DFT results

Q: What does r2SCAN meta-GGA give for AsGa$_{2}$InP$_{2}$ (space group Pmm2)?
A: The unit cell dimension a is 3.996 Å, the lattice constant b is 4.004 Å, the unit-cell parameter c is 17.12 Å, the density ρ is 4.744 g cm⁻³, the avg. NN distance r$_{NN}$ is 2.424 Å and the average distance d$_{avg}$ from Ga to the 4 nearest atoms is 2.414 Å.

Task: estimate the HSE06 hybrid DFT result for Ag$_{2}$AlTi (space group Fm$\bar{3}$m).
Answer: volume 16.5 Å³ per atom